PET-MAD-S 1.6+D3(BJ) (machine-learned potential) run on BaAt2 (space group P-3m1) finished: enthalpy of formation = -1.86 eV per atom
optB88-vdW run on La2FeIrPd2Sb4 (space group P4mm), 1 + 1 superlattice (remark: doubtful: it includes the strain energy of another functional's geometry) finished: enthalpy of formation = -0.60 eV per atom
r²SCAN+D3(BJ) run on TiPt2Se6 (space group R-3) finished: enthalpy of formation = -0.66 eV per atom
PBEsol run on Mg2LiY (space group P4/mmm), 2 + 2 superlattice finished: enthalpy of formation = -0.06 eV per atom
PBEsol run on ErPdAsP (space group P4/nmm) finished: enthalpy of formation = -0.95 eV per atom
PBEsol run on TiTaV2Ge2 (space group P4mm) finished: enthalpy of formation = -0.53 eV per atom
MACE-MPA-0 (machine-learned potential) run on CdTiAlGa (space group Pmm2), 2 + 2 superlattice finished: enthalpy of formation = -0.22 eV per atom
HSE06 run on ZrSnGe2O8 (space group Cmmm), 1 + 1 superlattice finished: enthalpy of formation = -2.12 eV per atom
LAK run on HfZrAl3 (space group Cc), 2 + 2 superlattice (remark: doubtful: it includes the strain energy of another functional's geometry) finished: enthalpy of formation = -0.53 eV per atom
PBEsol run on Ni2MnFe (space group Pmmm), 3 + 3 superlattice (remark: doubtful) finished: enthalpy of formation = -0.05 eV per atom
HSE06 run on Zr2InGa (space group Cmmm) (remark: doubtful: it includes the strain energy of another functional's geometry) finished: enthalpy of formation = -0.46 eV per atom
r2SCAN run on Ba4Pt2CuAu (space group R3m), 1 + 1 superlattice finished: enthalpy of formation = -0.58 eV per atom
r2SCAN run on LaYOs4 (space group Pmma), 2 + 2 superlattice finished: enthalpy of formation = -0.16 eV per atom
PBEsol run on BaSrSb4 (space group P-1), 2 + 2 superlattice finished: enthalpy of formation = -0.72 eV per atom
PBEsol run on Nb2NiPt (space group Pmm2), 1 + 1 superlattice finished: enthalpy of formation = -0.39 eV per atom
r2SCAN run on Pt4Ag2InGa (space group P4/mmm), 1 + 1 superlattice finished: enthalpy of formation = -0.36 eV per atom